Simulation summary

With r²SCAN+rVV10, we obtain for Ni(EtCp)2 adsorbed on bare Cu(111) (intact molecule, surface coverage 0.67 nm^-2) (remark: at best metastable, as a reacted form is lower in r2SCAN+rVV10) a deformation energy of the surface of 0.03 eV, a deformation energy of the adsorbate of 0.08 eV, an interaction energy of the deformed adsorbate and surface of -1.46 eV and a nonlocal dispersion term of the adsorption energy of -0.75 eV.
Calculations on the reaction Ru(chd)(CO)3* → Ru(CO)3* + chd* on Ru/Si-terminated CsCl-type RuSi(110) (chd: 1,3-cyclohexadiene) with rev-vdW-DF2 (remark: this method missed its lab check; the path may rise further; only an estimate, as no saddle converged) yield an activation barrier from the adsorbed reactant of 0.28 eV and an energy of the transition state relative to the gas-phase reactant of -0.35 eV.
Calculations on an Al atom (bonded to 5 O at 1.81 to 2.02 Å; 3.9 Å into the amorphous Al2O3 from the electrode's outer plane) in a stack of Pt(111)/amorphous Al₂O₃/Pt(111) stack with r²SCAN ΔSCF (remark: atoms' shifts narrowly missed their lab check; one small model of the interface; the oxide's binding energies are probably too high) yield a core-level Al 2p binding energy (from the Fermi level, calibrated to one measured line) of 74.19 eV.
Calculations on the gas-phase dissociation PbCl2⁺ → PbCl⁺ + Cl with ωB97M-V//ωB97X-D3(BJ) (remark: not checked against measurements) yield a dissociation energy at 0 K of 0.81 eV.